Calculated properties

At the RPBE+D3 level, a neutral Ga vacancy (V_{Ga}) (site 3 of 3) in In2Ga3AlP6 (P3m1) (supercell of 36 atoms) (remark: doubtful) shows a net spin moment of the cell of 0.125 μB and a largest spin moment on one atom of 0.029 μB.
At the PBE level, a substitutional Bi impurity at the Ti site (Bi_{Ti}) in cubic SrTiO3 (12.5% Bi-doped) (remark: doubtful) shows a net spin moment of the cell of 0.407 μB and a largest spin moment on one atom of 0.057 μB.
At the PBE level, a neutral O vacancy (V_{O}) (next to 3 Mn) in Zn2Mn3O8 (P63mc) (supercell of 26 atoms) shows a net spin moment of the cell of 18 μB and a largest spin moment on one atom of 2.424 μB.
According to PBE, a neutral Zr vacancy (V_{Zr}) (6-fold site) in Zr3N4 (I41/amd) (supercell of 28 atoms) has a net spin moment of the cell of 1.979 μB and a largest spin moment on one atom of 0.272 μB.